formula & space group & case & theory & remark & out-of-plane strain normal to (0001) [%] \\
\hline
δ′-NbN & P63/mmc & -0.8% biaxial strain in the (0001) plane & DFT (PBE) & - & 0.402 \\
4H-Ge & P6_3/mmc & +1% (0001) biaxial strain & DFT (PBEsol) & - & -0.514 \\
Ni2STe & R3m & -2.4% biaxial strain in the (0001) plane & PBE+D3(BJ) & - & 3.424 \\
Zr2CSn MAX phase & P63/mmc & -0.75% biaxial strain in the (0001) plane & r2SCAN meta-GGA & - & 0.567 \\
In3Ga5Te3Se5 & P3m1 & +3% (0001) biaxial strain & PBE+D3(BJ) & - & -2.222 \\
WMoS2Se2 & P-6m2 & +0.5% (0001) biaxial strain & PBE+D3(BJ) & - & -0.173 \\
Mo2SSe3 & P-6m2 & -1.5% (0001) biaxial strain & PBE+D3(BJ) & - & 0.585 \\
AgZn3 & P-6m2 & +2.4% (0001) biaxial strain & DFT (PBE) & doubtful & -1.632 \\
Nb4C3Hf & P6_3/mmc & +3% (0001) biaxial strain & DFT (PBEsol) & - & -1.884 \\
HfSnS2Te2 & P3m1 & -1% (0001) biaxial strain & PBE+D3(BJ) & - & 0.736 \\
ScGe2SbTe5 & P3m1 & +1.5% biaxial strain in the (0001) plane & rev-vdW-DF2 & - & -1.237 \\
HfNb3WC5 & R3m & +1% (0001) biaxial strain & DFT (PBEsol) & - & -0.683 \\
K2CdSe2O6 & R-3m & -0.5% (0001) biaxial strain & DFT (PBE) & - & 0.344 \\
β-ZrNCl & - & -1.5% (0001) biaxial strain & r2SCAN+D3(BJ) & - & 1.111 \\
ZnSiN2 & R-3m & -2% (0001) biaxial strain & DFT (PBE) & - & 0.755 \\
WMoS3Se & P3m1 & -3% (0001) biaxial strain & PBE+D3(BJ) & - & 1.071 \\